Computed values

cubic barium stannate (Pm-3m) / PBE / a-axis length 4.179 Å / crystal density 6.918 g/cm³ / avg. NN distance r<sub>NN</sub> 2.263 Å / average bond length from Ba to its 12 closest atoms 2.955 Å; vs measured: a = 4.11 Å (cubic), density = 7.24 g/cm³ (cubic, 298 K)
half-Heusler GdPtBi, point defect Sn<sub>Bi</sub>, 1 in 8 / PBEsol / a-axis length 6.676 Å / ⟨d⟩ from the doped site to its 4 NNs 2.826 Å / ΔV/V (per-atom volumes) -0.388 %